Simulation summary

Task: estimate the PET-MAD-S 1.6 (machine-learned potential) result for trigonal TiNb3C2P2 [P3m1].
Answer: formation energy -0.99 eV/atom

Q: What does RPA@r²SCAN give for hexagonal ZrTiC [P-62m]?
A: The formation energy is -0.38 eV/atom.

In the lab, CdO (monteponite, Fm-3m) shows a formation enthalpy of -258.2 kJ/mol.
Q: What does DFT-PBEsol give for rhombohedral CdO (cadmium oxide) [R3m]?
A: The formation energy is -1.02 eV/atom.

Task: estimate the MACE-MPA-0 (machine-learned potential) result for rhombohedral ZnSc2O [R3m].
Answer: formation energy -1.62 eV/atom